Simulation summary

Compound	Space group	System	Method	Remark	Result
zinc-blende indium arsenide	F-43m	Se_As defect	DD-RSH-CAM	a further charge may be stable; this method missed its lab check	highest stable charge 1 e; lowest stable charge 0.00 e
wurtzite Al0.75Sc0.25N alloyed with Lu at 4.17% of the cation sites	-	fully relaxed, single Al34Sc12Lu2N48 SQS, single domain	r2SCAN+rVV10	not checked against measurements	elastic constant C11 318 GPa; elastic constant C12 148 GPa; elastic constant C13 130 GPa; elastic constant C33 239 GPa; elastic constant C44 102 GPa
porous OSG (SiCOH) with CH3/Si = 2/3 (Si27C18O45H54 cell)	-	one Cl2 molecule, static, min.-energy site, 1 cell, d(center–nearest atom) = 2.94 Å in pristine glass, min. contact d(Cl···O) = 2.80 Å	r2SCAN+rVV10	the glass is a bond-switching model; for the intact gas, which may also react with the glass	Bader charge of the molecule -0.02 e; bond length in the molecule 1.995 Å; largest displacement of an atom of the glass 0.27 Å; strain energy of the glass 0.02 eV
TiO2 (anatase, 8 f.u.) with V on 1 of the Ti sites and N on 1 of the O sites	-	lowest in energy of the arrangements tried, relaxed to σij = 0, Cm space group	r2SCAN+rVV10	not checked against measurements	mean bond length of Ti 1.945 Å; shortest bond of Ti 1.829 Å; effective coordination number of Ti 5.9; largest displacement of Ti from its ideal site 0.14 Å; mean bond length of V 1.824 Å; shortest bond of V 1.645 Å
substitutional Ni at the Cu site 1.0 Å below the Al-terminated θ-CuAl2(001) surface	-	-	BEEF-vdW on rescaled rev-vdW-DF2 geometries	the same calculation in rev-vdW-DF2 missed its lab check on pure metals	substitution energy (Ni taken from ferromagnetic solid Ni, Cu returned to solid Cu) -1.05 eV; segregation energy (from the like site 3.5 Å deep, negative if this site is favored) -0.02 eV
bromellite (beryllium oxide)	-	Si_Be defect, direction-averaged value for charge-neutral defects	r2SCAN + T-matrix and Boltzmann transport	this method missed its lab check	lattice thermal conductivity at 300 K (1e17 defects/cm³) 353 W/(m K); lattice thermal conductivity at 300 K (1e18 defects/cm³) 345 W/(m K); lattice thermal conductivity at 300 K (1e19 defects/cm³) 287 W/(m K); lattice thermal conductivity at 300 K (1e20 defects/cm³) 125 W/(m K); lattice thermal conductivity at 300 K (1e21 defects/cm³) 29.5 W/(m K)
gas-phase dissociation NbCl4(NHMe)⁺ → NbCl4⁺ + NHMe	-	-	ωB97M-V//ωB97X-D3(BJ)	not checked against measurements; the ion is at best metastable	dissociation energy at 0 K 1.61 eV
SiMe4 adsorbed on bare TiN(100)	-	molecularly adsorbed at 0.86 per nm²	r2SCAN+rVV10	this method missed its lab check	adsorption energy (negative if bound) -0.56 eV